Calculated properties

amorphous HfO2 layer between (001)-oriented TaN electrodes, Ta atom (bonded to 6 N at 2.18 to 2.29 Å and 2 Ta at 2.75 to 2.80 Å; 2.0 Å into the electrode from the electrode's outer plane) in a stack by r2SCAN ΔSCF (remark: atoms' shifts narrowly missed their lab check; one small model of the interface) → Ta 4f binding-energy shift from gaseous TaF5 (Fermi-level reference for the solid, vacuum-level reference for the gas) -12.05 eV, Ta 4f core-level shift relative to the mean binding energy inside the electrode -0.29 eV